Simulation summary

| compound | symmetry | theory | result | experiment |
|---|---|---|---|---|
| monoclinic In₃Ga₃Sb₅P | Cm | r2SCAN | density ρ 5.457 g/cc; average nearest-neighbor distance 2.619 angstrom; unit-cell edge length a 16.45 angstrom; unit cell dimension b 4.385 angstrom; lattice parameter c 10.47 angstrom; β (conventional cell) 106.0 degrees | - |
| tetragonal BeZnCd₂Se₄ | P4̄2m | r2SCAN | density ρ 5.321 g/cc; average nearest-neighbor distance 2.394 angstrom; unit-cell edge length a 5.708 angstrom; lattice parameter c 5.892 angstrom; mean nearest-neighbour (NN) distance of zinc for a coordination number of 4 2.477 angstrom; mean nearest-neighbour (NN) distance of cadmium for a coordination number of 4 2.633 angstrom | - |
| rhombohedral Sr₂Al₃Ge | R3̄m | r2SCAN | density ρ 3.970 g/cc; average nearest-neighbor distance 3.028 angstrom; unit-cell edge length a 5.689 angstrom; lattice parameter c 14.72 angstrom; Ge-site bond length averaged over the 6 nearest neighbours 2.952 angstrom | - |
| trigonal HfZr₄TaN₆ | P3m1 | r2SCAN | density ρ 9.564 g/cc; average nearest-neighbor distance 2.256 angstrom; unit-cell edge length a 3.135 angstrom; lattice parameter c 16.49 angstrom; Ta-site bond length averaged over the 6 nearest neighbours 2.229 angstrom | - |
| monoclinic KBO₂ (potassium metaborate) | C2/m | PBEsol | density ρ 2.664 g/cc; average nearest-neighbor distance 1.793 angstrom; unit-cell edge length a 10.50 angstrom; unit cell dimension b 3.996 angstrom; lattice parameter c 5.523 angstrom; β (conventional cell) 118.2 degrees | KBO2 (R-3c): density 2.3 g/cm³ (298 K) |
| rhombohedral ordered CSi₁.₅Ge₂.₅ | R3m | r2SCAN | density ρ 4.448 g/cc; average nearest-neighbor distance 2.162 angstrom; unit-cell edge length a 3.664 angstrom; lattice parameter c 45.42 angstrom; C-site bond length averaged over the 4 nearest neighbours 2.149 angstrom | - |
| tetragonal YCu₄Zn₂ | I4/mmm | r2SCAN | density ρ 7.787 g/cc; average nearest-neighbor distance 2.493 angstrom; unit-cell edge length a 6.394 angstrom; lattice parameter c 4.943 angstrom; Zn-site bond length averaged over the 10 nearest neighbours 2.601 angstrom | - |
| trigonal Na₃Ta₂BiO₉ | P3̄m1 | HSE06 | density ρ 6.852 g/cc; average nearest-neighbor distance 2.135 angstrom; unit-cell edge length a 5.633 angstrom; lattice parameter c 6.913 angstrom; Na-site bond length averaged over the 12 nearest neighbours 2.819 angstrom | - |